amorphous InGaZnO4, H atom (neighbours Zn at 1.71 Å (which has 4 O), In at 1.86 Å (5 O); nearest O at 2.43 and 2.66 Å) at interstitial H (charge -1; as H on metal; nearest metals Zn at 1.7 Å, In at 1.9 Å, Zn at 2.6 Å, Zn at 3.4 Å and Ga at 3.4 Å) by r2SCAN (remark: such values missed their lab check, which had only other elements; a learned potential made the glass; usually not the lowest form at this charge) → ²H quadrupole coupling constant C_Q 0.079 MHz, quadrupolar asymmetry parameter ηQ 0.06